PBEsol on r2SCAN+rVV10 geometries predicts that a tetragonal PbTiO₃(001) thin film (space group P4mm) with platinum (001) top and bottom electrodes shorted together (17 cation planes thick, ending in TiO2, fcc Pt strained to fit the film, abrupt single-domain model, with Nb in place of all the outermost cations at its top interface) (remark: not checked against measurements; a band edge may be pinned at the Fermi level) has a difference between the polarities in the two interfaces' mean electron barrier (polarized up minus down) of 0.30 eV.